* sapphire (Al2O3), As_Al defect, net magnetization 0 μB (q = -2), 1 μB (q = -3): r2SCAN (remark: one charge is never the lowest (negative U); from an extrapolated curve; such barriers missed their lab check, and real ones can be far lower) non-radiative electron-capture barrier by Marcus theory, starting from charge state -2 0.38 eV
* NiAl in Pm-3m, #221, [100] compression with full transverse and shear relaxation: r2SCAN (remark: past the first instability in r2SCAN) compressive true stress σ_true at 10% compressive strain 20.8 GPa
* RuTi in Pm-3m, #221, Ni_Ti defect: optB86b-vdW on r2SCAN geometries (remark: not checked against measurements) Ni impurity formation energy, referenced to bulk Ni and bulk Ti 2.09 eV
* amorphous Ga-Zn-O with Ga:Zn = 5:1, O atom (bonded to 2 Ga and 2 Zn; 3.02 Å from the defect) at an O vacancy (charge 0; the missing O was bonded to 2 Ga and 1 Zn; nearest metals Ga at 1.3 Å, Zn at 1.8 Å, Ga at 2.4 Å, Ga at 2.9 Å and Zn at 3.5 Å): HSE06 on r2SCAN geometries (remark: such values missed their lab check; a learned potential made the glass) electric quadrupole coupling constant C_Q of the O-17 nucleus 2.65 MHz
* the sublimation 1/2 Ga2(C2H6NO)2(Et)4(s) → GaC6H16NO(g) (C2H6NO has SMILES NCC[O-]), molecular crystal, space group P21/c, 2 formula units per primitive cell, hypothetical packing copied from the Al analogue: PBE0-D4//rev-vdW-DF2 (remark: the same calculation in rev-vdW-DF2 missed its lab check on differences between like compounds; the molecule's bonding changes as it leaves the crystal) electronic energy change on sublimation (no vibrational terms) 113.1 kJ/mol, subl. enthalpy (298 K) 108.9 kJ/mol
* intermediate of the gas-phase ligand exchange Ir(acac)3 + BH3 → IrH(acac)2 + BH2OC(CH3)(CHC(CH3)(O)), singlet, with both the old and the new bonds; acac: acetylacetonate: ωB97M-V//ωB97X-D3(BJ) (remark: not checked against measurements) relative enthalpy at 298 K (vs. separated reactants) -84.7 kJ/mol
* otherwise H-terminated (110) face of diamond, reaction CH3* → CH2* + H* (decomposition of an adsorbed fragment; the group's H moves to a surface C atom that is bonded to its site) at two bonded surface atoms (C-CH3 and bare C), computational cell spanning 1.07 nm^2: transition-state theory on rev-vdW-DF2//r2SCAN+rVV10 (remark: r2SCAN+rVV10 missed its lab check on barriers) base-10 logarithm of the rate constant in s⁻¹ for crossing the activation barrier at 700 °C 5.7, base-10 logarithm of the rate constant in s⁻¹ for crossing the activation barrier at 900 °C 7.0, base-10 logarithm of the rate constant in s⁻¹ for crossing the activation barrier at 1100 °C 7.9
* clean Si(001)-(2×1) surface, band of the Si-H stretch of SiH bonded to B, two Si and Sn (one mode per cell) at the reacting site after the step BH3(g) → BH2* + H* (at the two atoms of one dimer (bare Si and bare Sn)), slab model with a cell area of 2.4 nm²: PBEsol (remark: not checked against measurements; the product may have lower forms; rough, from few k-points) sum of the two in-plane components of the infrared intensity per cell 140 km/mol
* gas-phase ion-pair formation e⁻ + LaCp2Br → LaCpBr⁺ + Cp⁻ + e⁻: B2GP-PLYP-D3(BJ)//ωB97X-D3(BJ) (remark: not checked against measurements) thermochemical reaction threshold ΔE(0 K) 7.96 eV
* ZrSiO4 in I41/amd, Al on Si's site next to interstitial H, charge 0: r2SCAN (remark: such values missed their lab check) initial-state O 1s core-level binding energy shift relative to the pristine crystal for an atom 2.9 Å from the defect center 0.03 eV, initial-state Si 2p core-level binding energy shift relative to the pristine crystal for an atom 2.9 Å from the defect center 0.08 eV, O 1s binding energy shift from the defect-free crystal in the initial-state approximation, for one atom 3.4 Å from the defect centre (lower value of 2 site types at this distance) -0.04 eV, O 1s BE shift vs. defect-free bulk in the initial-state approximation (single atom 3.4 Å from the defect centre, higher-valued of 2 environments at this distance) 0.06 eV, initial-state O 1s core-level binding energy shift relative to the pristine crystal for an atom 4.9 Å from the defect center 0.23 eV
* amorphous SiO2 surface model (OH coverage = 4.1 nm⁻²), band of the bend of OH bonded to Si (the higher in wavenumber of 2 such; one mode per cell) at the reacting site after the step O-H* + SiMe3(OMe) → O-SiMe2(OMe)* + CH4, slab model with a cell area of 1.5 nm²: PBEsol (remark: not checked against measurements; one small patch, and a learned potential made the glass; the product may have lower forms) out-of-plane IR intensity per cell 28 km/mol
* the aqueous cleavage of the Si-N bond of SiF3-N(SiH3)2 (a cluster model of silicon nitride) by water, 6 further explicit waters, in pure water, associative path: PBE0-D3(BJ)/SMD//B3LYP-D4 (remark: this method missed its lab check) reactant-complex free energy at 25 °C, referenced to the free reactants 26.2 kJ/mol, relative free energy ΔG of the adduct IM1 at 25 °C (separated reactants taken as zero) -3.2 kJ/mol, ΔG of TS2 vs. separated reactants (H transfer, 25 °C) -0.6 kJ/mol, ΔG(IM2) relative to isolated reactants (adduct, T = 25 °C) -1.4 kJ/mol, Gibbs free energy change at 25 °C from the isolated reactants to the third transition state (transfer of hydrogen) 17.1 kJ/mol, Gibbs free energy of the third intermediate (adduct) relative to the separated reactants at 25 °C 8.5 kJ/mol
* monoclinic ZrO2 in P2_1/c, #14, Ir_Zr defect, charge +1, spin 1, about C1 symmetry, nucleus: Zr with 7 O at 2.02 to 2.37 Å, 3.43 Å from the atom with the most spin: HSE06 (remark: the ground state is unsure) site spin magnetisation (Voronoi-cell integration) 0.003 electrons, s-orbital spin population in the atom's PAW sphere 0.001 electrons, p contribution to the site's PAW-sphere spin magnetisation 0.001 electrons, atomic d spin population ρ_d (PAW sphere) 0.001 electrons
* amorphous HfO2 with 6.7 F per nm², O atom (bonded to H and C, and to Hf of the surface; donating an H bond to O) of intact adsorbed acetylacetone (enol), coverage 0.84 per nm²: r2SCAN on r2SCAN+rVV10 geometries (remark: one small patch, and a learned potential made the glass; the surface is metastable, as it has a lower form) ground-state partial charge on O from Bader analysis -1.24 e, atoms-in-molecules (AIM) charge on O with the core vacancy present and its charge counted -0.78 e, change in adsorbate Bader electron population from the ground state to the core-hole state (overestimates electron transfer) 0.11
* clean (10-10) facet of AlN, ordered monolayer of the thiol C11H25NS (R-SH → RS* + H*, R = 11-aminoundecyl, H* on a surface anion): optB88-vdW on rev-vdW-DF2 geometries (remark: this kind of calculation missed its lab check) optimal packing density among 2.59, 3.24 and 4.32 (lowest energy per molecule) 4.32 molecules/nm²
* Al2O3 on GaN(0001), N atom (bonded to 3 Ga at 1.85 Å; 2.1 Å from the defect's centre; 3.5 Å into the GaN from the interface at the N face (000-1) of GaN) at a Ga vacancy (charge -2; spin moment 1 μB; 4.2 Å into the GaN from the interface at the N face (000-1) of GaN) in a stack: PBEsol ΔSCF on HSE06 geometries (remark: atoms' shifts narrowly missed their lab check; one small model of the interface; the glass has partly ordered; the mean of any spin-split line) N 1s core-level shift relative to the same atom in the defect-free structure -2.05 eV
* polar orthorhombic (Pca21) HfO2 with Ti on 12.5% of the cation sites, (001) film at 0% biaxial strain, one quasi-random Hf28Ti4O64 cell, uniform polarization reversal through the tetragonal structure: r2SCAN+rVV10 (remark: not checked against measurements) polarization switching barrier 63.3 meV per formula unit, relative energy of the reversed state (initial state = 0, dopants not redistributed) 2.5 meV per formula unit, P_sp (half the switching charge along c) 54.4 μC/cm2
* amorphous InGaZnO_x (In/Ga/Zn molar ratio 5/1/6), O atom (bonded to 1 In and 3 Zn; 3.76 Å from the defect) at an O vacancy (charge 0; the missing O was bonded to 2 In and 2 Zn; nearest metals In at 1.7 Å, Zn at 1.7 Å, In at 2.4 Å, Zn at 2.7 Å and Zn at 3.1 Å): r2SCAN (remark: such values missed their lab check; a learned potential made the glass) electric quadrupole coupling constant C_Q of the O-17 nucleus -1.37 MHz, quadrupolar asymmetry parameter η_Q 0.60
* oxidation by aqueous H2O2 of the Si–Si bond in silicon modeled as a Si(SiH3)(OH)2–SiH3 cluster, stepwise oxidative pathway, 1 M etchant, 6 added explicit waters: PBE0-D3(BJ)/SMD//B3LYP-D4 (remark: this method missed its lab check; the change with temperature is unreliable) log10 of the reaction rate per bond in 1/s from the Eyring equation at 80 °C with 1 M etchant 0.2
* polar orthorhombic (Pca21) HfO2 with Ag on 6.25% of the cation sites and compensating vacancies on 4.69% of the O sites, stress-free, one quasi-random Hf30Ag2O61 cell, lowest unconstrained path found for polarization reversal in 32 formula units: r2SCAN+rVV10 (remark: not checked against measurements) polarization switching barrier 19.4 meV per formula unit
* bare (10-10) face of GaN, surface Ga atom (bonded to 3 N, and to C of the adsorbate; level with the adsorbate-free surface's top heavy atom; one of 2 alike) beside intact adsorbed MgCp2, coverage 1.01 × 10¹⁴ cm⁻²: PBEsol ΔSCF on r2SCAN+rVV10 geometries (remark: its lab check passed, but had no case like this; partly dissociated, with a bond stretched by over 18%; its calibration, in a metal, may not carry over) Ga 2p3/2 core-level binding energy (CLBE, from the surface's pre-adsorption vacuum level, aligned to one measured peak) 1121.64 eV
* reaction Rh(acac)3* → Rh(CH3C(O)CHC(CH2)O)(acac)2* + H* on Rh(211) precovered with 5.6 O per nm², 1.78 nm² cell, acac: acetylacetonate: harmonic transition-state theory on r2SCAN+rVV10//rev-vdW-DF2 (remark: the same calculation in rev-vdW-DF2 missed its lab check on clean surfaces' barriers; the slab's lower magnetic state isn't used; may be too fast, as any rise to the separated fragments isn't counted) decadic logarithm of the forward rate coefficient in s⁻¹ at 200 °C 8.6, decadic logarithm of the forward rate coefficient in s⁻¹ at 300 °C 9.2, decadic logarithm of the forward rate coefficient in s⁻¹ at 400 °C 9.7
* α-In2Se3-type GaInTe3 QL, atomic order Te-Ga-Te-In-Te (bottom first), polar initial geometry, 4-coordinated metal lower and 6-coordinated metal upper, then relaxed: HSE06 on r2SCAN+rVV10 geometries (remark: not checked against measurements) calculated band gap E_g 0.79 eV
* MoOCl3* → MoOCl2* + Cl* on Mo(110) already carrying 3.6 × 10¹⁴ C2H5/cm², periodic surface cell of 1.12 square nanometres: harmonic transition-state theory on optB88-vdW//rev-vdW-DF2 (remark: the same calculation in rev-vdW-DF2 missed its lab check on clean surfaces' barriers; the layer rearranges into a higher form than its reference, and a lower one may exist; may be too fast, as any rise to the separated fragments isn't counted; further bonds break past the saddle) log10 of the reactive uptake coefficient at 300 °C, excluding site blocking by the layer 0.0